optB88-vdW//r2SCAN+rVV10 predicts that the reaction O-H* + Hf(MeCp)2Me2 → O-Hf(MeCp)2Me* + CH4 (Hf(MeCp)2Me2 = dimethylbis(methylcyclopentadienyl)hafnium) at a full inhibitor layer of bis(dimethylamino)dimethylsilane (bound by SiMe2(NMe2)2 + H* → SiC4H12N* + C2H7N; 2.1 per nm²), less one molecule per cell, on amorphous SiO2 film surface with an areal OH density of 4.1/nm² (1.45 nm² supercell) (remark: not checked against measurements; one patch of a glass that a learned potential made; the reference layer relaxed to a lower form; the slab has a lower form) has a transition-state energy (relative to the separated reactants) of -0.33 eV, an activation barrier (from the adsorbed state) of 0.90 eV, a shift of the transition-state energy by the inhibitor (inhibited less uninhibited surface, each at its best site) of 0.45 eV, a reaction energy (from the separated reactants to the adsorbed products) of -2.35 eV and a reaction energy (from the separated reactants to the separated products) of -2.37 eV.